crystal  system  method  remark  segregation energy from the same sort of site in bulk RuAl (negative if bound) (most stable site) [eV]
Al substituting for Ru at the Σ3 (111)[1-10] symmetric tilt grain boundary in CsCl-type RuAl  boundary loaded with 1.62 solute atoms per nm²  DFT-r2SCAN  not checked against measurements  -0.40